crystal; system; theory; remark; in-plane infrared intensity Ix + Iy per cell [km/mol]
OH-terminated α-cristobalite SiO2(101) with 4.9 single Si-OH groups per nm²; "band of the Si-O stretch of OH bonded to Si (mixed with the bend of OH bonded to Si; motion of the slab's own bonds; the lower in wavenumber of 2 such; 2 modes per cell) at the reacting site before the step B-O-H* + HfCl4 → B-O-HfCl3* + HCl (earlier: BCl3 binds at O-H and loses Cl as HCl, then H2O replaces the grafted group's Cl with OH, releasing HCl (twice)), cell area 1.6 nm²"; PBEsol; "not checked against measurements; rough, from few k-points"; 180